DFT results

In3Ga3Al2N8 (space group Pm), neutral N vacancy (V_N) (site 2 of 8), 32-atom supercell
functional: r²SCAN
average displacement of first-nearest-neighbor atoms away from the defect site: -0.001 angstrom
largest host-atom relaxation distance: 0.367 angstrom

SnSi2Ge3 (space group P21), neutral Ge vacancy (V_Ge) (next to 3 Si and 1 Sn), 24-atom supercell
functional: r²SCAN
average displacement of first-nearest-neighbor atoms away from the defect site: -0.501 angstrom
largest host-atom relaxation distance: 1.983 angstrom